[BEEF-vdW on rev-vdW-DF2 geometries] clean copper (111) surface, ordered monolayer of the alkyne C6H10 (R-C≡CH → RCC* + ½ H2, R = butyl), 4.55 molecules/nm², 1 per cell (remark: this kind of calculation missed its lab check; such changes were mostly too negative): ΔWF upon coating = -1.88 eV
[optB88-vdW on rev-vdW-DF2 geometries] pristine α-Al2O3(0001), ordered monolayer of the carboxylic acid C5H10O2 (R-COOH → RCOO* + H*, R = butyl, H* on a surface anion), 3.41 molecules/nm², 2 per cell (remark: this kind of calculation missed its lab check; such changes were mostly too negative; a surface atom has sunk, which raises the work function, and another form may be as low): vacuum level shift ΔE_vac on coating, excluding band bending = 0.53 eV
[rev-vdW-DF2] clean monoclinic HfO2(-111), ordered monolayer of the alcohol C10H5F17O (R-OH → RO* + H*, R = 1H,1H,2H,2H-perfluorodecyl, H* on a surface anion), 2.29 molecules/nm², 1 per cell (remark: this kind of calculation missed its lab check; such changes were mostly too negative): vacuum level shift ΔE_vac on coating, excluding band bending = -1.22 eV
[r2SCAN+rVV10 on rev-vdW-DF2 geometries] clean molybdenum (110) surface, ordered monolayer of the carboxylic acid C13H10O2 (R-COOH → RCOO* + ½ H2, R = biphenyl-4-yl), 4.09 molecules/nm², 2 per cell (remark: this kind of calculation missed its lab check; such changes were mostly too negative; a carboxylate has bent over, and binds through its carbon too): ΔWF upon coating = -0.98 eV
[r2SCAN+rVV10 on rev-vdW-DF2 geometries] TiO2(101) (anatase, clean surface), ordered monolayer of the phosphonic acid C4H11O3P (R-PO(OH)2 → RPO3H* + H*, R = butyl, H* on a surface anion), 3.45 molecules/nm², 2 per cell (remark: this kind of calculation missed its lab check; such changes were mostly too negative): vacuum level shift ΔE_vac on coating, excluding band bending = -1.39 eV
[BEEF-vdW on rev-vdW-DF2 geometries] bare Co(0001), ordered monolayer of the phosphonic acid C4H11O3P (R-PO(OH)2 → RPO3* + H2, R = butyl), 3.17 molecules per nm², 1 per cell (remark: this kind of calculation missed its lab check; such changes were mostly too negative): ΔWF upon coating = -1.14 eV